DFT results

hexagonal NiRh2Sb3 in P6_3/mmc, No. 194 | r²SCAN+rVV10 | E_form -0.18 eV/atom
tetragonal MgMn2GaGe2 in P4mm, No. 99 | r²SCAN | maximum local moment m_max 3.54 μ_B | magnetisation μ_0M 0.00 T | abs((N_↑ − N_↓)/(N_↑ + N_↓)) at E_F 0.00 % | energy change from FM to the most stable non-FM ordering -36 meV per magnetic atom